Calculated properties

| crystal | space group | system | method | remark | result |
|---|---|---|---|---|---|
| Cd4HgO5 | I4/m | (001) surface, 4.7 Å film | DFT (PBEsol) | doubtful | work function 5.12 eV |
| Sn4S3Se4Te | Pm | neutral Sn vacancy (next to 4 S and 2 Se), 24-atom cell, from the pure elements | HSE06+D3(BJ) | doubtful: it includes the strain energy of another functional's geometry | formation energy 4.65 eV |
| stannite-type Cu₂ZnSnSe₄ | - | In(Cu), 1 of 10 replaced | N12 | - | calculated gap between filled and empty levels 0.000 eV |
| Tb₂NiAs₂ | P6₃/mmc, #194 | P(As) (3-fold site), 1 of 12 replaced | r2SCAN meta-GGA | - | substitution energy -0.39 eV |
| Pb₃SnSSe₃ | Amm2, #38 | neutral V(Se) (next to 4 Pb and 2 Sn), calculated in a cell of 32 atoms | vdW-DF-C09 | - | calculated gap between filled and empty levels 0.093 eV |
| TiBr₂I | Cmcm, #63 | - | v2-sregTM | doubtful | spin polarisation near the Fermi level 21.85 % |
| WSTe | R3m, #160 | ultrathin sheet, 2 ML | rVV10 | - | calculated band gap 0.43 eV |
| ZrSi₂O₆(001) surface | C2/c, #15 | 10.2 Å thick | HSE06 hybrid DFT | - | surface energy 1.55 J/m2 |
| In₂Al₃N₅ | R3m, #160 | neutral V(Al) (site 2 of 3), 40-atom supercell, elemental reference states | DFT-LDA | doubtful: it includes the strain energy of another functional's geometry | formation energy 9.38 eV |
| Sr₂Rh₄BiSb₃ | C222, #21 | - | HSE06 hybrid DFT | - | density of states within about 0.4 eV of the Fermi level 0.540 states/eV per atom |
| TaMo₂MnRu₂ | I4/mmm, #139 | - | r²SCAN+rVV10 | doubtful: it includes the strain energy of another functional's geometry | energy of mixing from Ta3MnRu2 and Mo3MnRu2 in the P4/mmm structure 98.34 meV/atom |
| YSc₄AlN₆(100) surface | C2/m, #12 | 4.7 Å thick | r2SCAN meta-GGA | doubtful: the cell's symmetry or starting geometry may have kept it from a lower structure | calculated band gap 0.00 eV |